We ran PET-OMat-S (machine-learned potential) on BaSr$_3$Ir$_8$Cu$_2$Sb$_6$ [Fmm2] and found that its formation enthalpy is -0.4 eV atom⁻¹.
When MoRuGe [P-6m2] is calculated with HSE (remark: doubtful: it includes the strain energy of another functional's geometry), the formation enthalpy is -0.2 eV atom⁻¹.
When Mg2Zn3SSe4 [Cm] is calculated with PET-OMat-S (machine-learned potential), the formation enthalpy is -0.9 eV atom⁻¹.
When CaTe3O8 [C2/c] is calculated with MACE-MPA-0 (machine-learned potential), the formation enthalpy is -1.6 eV atom⁻¹.
We ran HSE on SrNbO3 [Pnma] (remark: doubtful: it includes the strain energy of another functional's geometry) and found that its formation enthalpy is -2.9 eV atom⁻¹.
When Rb$_2$AgBr$_3$Cl [Amm2] is calculated with PET-OMat-S (machine-learned potential), the formation enthalpy is -1.3 eV atom⁻¹.
We ran MACE-MPA-0 (machine-learned potential) on Ba$_6$Zn$_2$HgIn$_3$ [Immm] and found that its formation enthalpy is -0.3 eV atom⁻¹.
We ran GGA-PBEsol on In2Ga3Al3N8 [R3m] and found that its formation enthalpy is -0.4 eV atom⁻¹.
When In2Al2BAs4P [Cm] is calculated with r²SCAN, the formation enthalpy is -0.3 eV atom⁻¹.
When ordered BTe<sub>0.5</sub>Se<sub>0.5</sub>S [P-1] is calculated with r2SCAN+D3(BJ), the formation enthalpy is -0.2 eV atom⁻¹.
When MgZrPdCu [F$\bar{4}$3m] is calculated with r2SCAN+SOC (remark: doubtful: it includes the strain energy of another functional's geometry), the formation enthalpy is -0.4 eV atom⁻¹.
We ran HSE on ScAuAgGa [F$\bar{4}$3m] (remark: doubtful: it includes the strain energy of another functional's geometry) and found that its formation enthalpy is -0.5 eV atom⁻¹.